Computed values

rhombohedral LaYSeS (R3m, no. 160) by DFT-PBEsol => ΔE<sub>f</sub> -2.09 eV/atom
rhombohedral Y<sub>2</sub>MnSe<sub>3</sub>S (R-3m, no. 166) by PET-OMat-S (machine-learned potential) => ΔE<sub>f</sub> -1.52 eV/atom
Pt4Cu3Al (C2/m) by PET-OMat-S (machine-learned potential) => ΔE<sub>f</sub> -0.44 eV/atom
trigonal PtAu<sub>2</sub> (P-3m1, no. 164) by DFT-PBEsol => ΔE<sub>f</sub> 0.01 eV/atom